Computed values

compound, space group, theory, formation energy [eV per atom]
BiSbCl2, "C2/m, No. 12", optB86b-vdW, -0.74
CrTiSi4, "F222, No. 22", r2SCAN meta-GGA, -0.31
LaPd2Si2, I4/mmm, r²SCAN+rVV10, -0.97
Bi2CaNa4, "R3m, No. 160", r²SCAN+rVV10, -0.62